Crystal  Symmetry  System  Method  Result
BeCd4Se2Te3  Cm  (010) surface, 4.3 Å film  LAK  electron affinity 3.30 eV
zinc-blende SiGe  F-43m  (110) surface, 17.7 Å film, hydrogen-capped  DFT-PBE  ionization energy 4.49 eV
GeSi5N8  I-4, tetragonal  neutral vacant nitrogen site (Vac_{N}) (next to 1 Ge and 2 Si), 28-atom cell, from the pure elements  PET-OMat-S (machine-learned potential)  formation energy 3.60 eV
CrSiTe3 (chromium silicon telluride)  R-3, rhombohedral  freestanding sheet, 1 layer  PBE+D3(BJ)  formation energy -0.08 eV per atom